Simulation summary

4H-SiC, Ag_Si defect, 4H polytype, hexagonal (h) Si site, charge -1, 2 unpaired electrons, no free-carrier scattering, averaged over directions | HSE06 (partly with r2SCAN force constants) + T-matrix and Boltzmann transport (remark: the same calculation in r2SCAN missed its lab check on dopants that give free carriers; the defect's scattering is probably a little low; leaves out scattering by the defect's spin or reorientation; may not be converged in the phonon mesh; rough, as its electronic state depends on the k-points; the force constants are rough) | κL at 300 K with 1 × 10¹⁷ defects/cm³ 465 W/(m K) | lattice component of the thermal conductivity at 300 K with 1 × 10¹⁸ defects per cm³ 422 W/(m K) | κph (T = 300 K, n_def = 1 × 10¹⁹ cm⁻³) 287 W/(m K) | lattice thermal conductivity κL (300 K, 1e20 defects/cm³) 119 W/(m K)